Computed values

Q: What does SCAN+rVV10 give for ScCo₄Al₈ in I4/mmm?
A: The density of states within about 0.4 eV of the Fermi level is 0.610 states/eV per atom.

Task: estimate the rVV10 result for vanadium-site tungsten (W(V)) (site 1 of 2) in VSb₂Se₄ in P1̄ (1 of 4 replaced).
Answer: density of states within about 0.4 eV of the Fermi level 0.542 states/eV per atom, spin polarisation near the Fermi level 44.96 %, net spin moment of the cell 7.008 μB and largest spin moment on one atom 2.409 μB